Computed values

formula & space group & system & functional & remark & result \\
\hline
VTi3Si2Ge2 & Pm & - & rMS-RPBEl & doubtful: it includes the strain energy of another functional's geometry & formation energy per atom -0.56 eV/atom \\
tetragonal Hf$_3$Ru$_2$Au & No. 123 & at the lattice parameters of Hf$_3$Ru$_2$Cu & PBEsol & - & theoretical band-gap energy 0.00 eV \\
tetragonal LaNiN & No. 131 & - & MACE-MPA-0 (machine-learned potential) & - & V/N 16.6 Å³/atom \\
triclinic MgGaAlSeSTe$_2$ & No. 1 & +1% (010) biaxial strain & HISS & - & theoretical direct band gap 3.132 eV \\
orthorhombic In$_3$GaAs$_3$Sb & No. 25 & - & HSE06 & - & formation energy per atom -0.31 eV/atom \\
La2PtSi3 & Imm2 & - & PBEsol & - & B$_0$ 105 GPa \\
monoclinic CaZn$_4$O$_5$ & No. 12 & - & r²SCAN & doubtful & hole effective mass (harmonic mean over directions) 0.870 m_e \\
orthorhombic Mg$_7$HgO$_8$ & No. 65 & - & PBEsol & - & polycrystalline shear wave velocity 4.269 km s⁻¹; θ$_D$ from elastic constants 652.2 K \\